Computed values

formula  symmetry  system  method  isotropic surface stress f (tensile positive) [N/m]
Bi<sub>2</sub>TiO<sub>5</sub> (110)  Cmc2<sub>1</sub>  outermost layer Bi, subsurface O  DFT-r2SCAN  0.3
TbAl<sub>2</sub>Si<sub>2</sub> (10-11)  P-3m1  outermost layer Al, subsurface Si  DFT-r2SCAN  0.2
α-calcium (110)  -  outermost layer Ca, subsurface Ca  DFT-r2SCAN  0.3
manganese(IV) sulfate (110)  C2/m  outermost layer O, subsurface O and S  r2SCAN+U+rVV10  0.0
Y<sub>3</sub>As<sub>2</sub>P (10-12)  P-3m1  outermost layer Y<sub>3</sub>As<sub>2</sub>P, subsurface Y<sub>3</sub>As<sub>2</sub>P  DFT-r2SCAN  1.4
PbIn<sub>2</sub>S<sub>4</sub> (001)  Pnma  outermost layer S, subsurface PbS  DFT-r2SCAN  1.0
Ni<sub>5</sub>Sb<sub>2</sub> (101)  C2/m  outermost layer Ni<sub>5</sub>Sb<sub>2</sub>, subsurface Ni<sub>5</sub>Sb<sub>2</sub>  DFT-r2SCAN  2.5
SrSn  Cmcm  (110) surface, ending in Sr over Sn  DFT-r2SCAN  0.4
FeCoSn<sub>2</sub> (100)  P2/m  outermost layer a half-occupied layer of FeCo, subsurface 3 Sn  DFT-r2SCAN  1.3
zinc-blende ZnSe (110)  F-43m  outermost layer ZnSe, subsurface ZnSe  DFT-r2SCAN  0.3
FeCoGe4  Cmmm  (110) surface, ending in half a plane of Co over Ge  DFT-r2SCAN  0.1
FeV<sub>2</sub>S<sub>4</sub> (20-1)  C2/m  outermost layer S, subsurface VS  DFT-r2SCAN  1.5